First-principles data

## MoSeTe (space group No. 164), two-dimensional structure, 1 layer
HSE06@PBE results
theoretical energy band gap: 1.8 eV

## pyrite-type NiS2 (space group Pa-3), neutral Ni-on-S antisite, 24-atom cell, Ni-rich
LDA results
formation energy: 0.6 eV

## Ca₃Cu₂O₄Cl₂ (space group No. 139), (101)-oriented surface, 11.4 Å film
r2SCAN results
remark: doubtful: it includes the strain energy of another functional's geometry
γ_surf: 1.0 J m⁻²

## LaYGa₂O₆ (space group No. 121)
PBEsol results
volume: 11 Å³ per atom

## NaCuSe (space group No. 129), (100)-oriented surface, 6.0 Å film
revPBE results
VBM depth below vacuum: 3.3 eV

## Fe3NiB2 (space group Fmm2), (110) surface, 7.0 Å film
LDA results
average distance from each atom to its closest neighbor: 2.012 Å
z_max − z_min of the slab's atomic positions: 6.214 Å
minimum nearest-neighbour distance: 1.898 Å

## InAlPAs (space group Pm), (010) surface, 10.2 Å film
PBE0@PBE results
theoretical energy band gap: 2.1 eV

## BN (space group No. 187), two-dimensional structure, 1 layer
rev-vdW-DF2 results
conduction-band effective mass: 0.96 m_0

## half-Heusler ZrPdSn, (110)-oriented surface, 4.5 Å film
vdW-DF-cx results
VBM depth below vacuum: 4.1 eV

## Cu2AlSn (space group P-6m2), neutral Cu-on-Sn antisite, 32-atom cell, from the pure elements
PBEsol results
remark: doubtful
formation energy: 1.4 eV

## Mg₂OsH₆ (space group No. 225), Na_Mg, 1 in 16
r2SCAN results
lattice parameter a: 6.663 Å
average distance from the dopant site to its 12 nearest neighbors: 2.392 Å
lattice volume change on a per-atom basis: 1.366 %

## Ge2BiSbTe5 (space group Cm)
PBE results
lattice parameter a: 13.77 Å
cell parameter along the b axis: 6.168 Å
cell length c: 9.716 Å
mass per unit volume: 6.218 g cm⁻³
average distance from each atom to its closest neighbor: 2.872 Å
cell angle beta (conventional cell): 133.9 degrees

## Li₂FeP₂S₆ (space group No. 149), Te_S, 5.56% Te
PBEsol results
lattice parameter a: 5.975 Å
cell length c: 6.542 Å
average distance from the dopant site to its nearest neighbor: 2.419 Å
lattice volume change on a per-atom basis: 2.996 %

## L12 Fe3Ni (space group Pm-3m)
PBE results
theoretical energy band gap: 0.0 eV

## CuIn₂ (space group No. 12), (010)-oriented surface, 6.9 Å film
PET-OMAD-S (machine-learned potential) results
γ_surf: 0.6 J m⁻²

## Ge5Si (space group P21), B substituting for Si, 1 in 4
PBE results
remark: doubtful: it includes the strain energy of another functional's geometry
substitution energy: 0.9 eV